DFT results

DFT (LDA) run on TaVMoRu (P4mm) finished: formation energy = -0.3 eV/atom
DFT-PBEsol run on PtAu3 (P4/mmm) (remark: without LO-TO splitting) finished: top zone-centre optical mode = 167 cm-1
OFR2 run on Sr2CaTe3 (P-3m1) finished: theoretical bandgap = 1.8 eV
DFT-PBEsol run on GaAl2NAs2 (Imm2) finished: cell volume per atom = 18 Å3/atom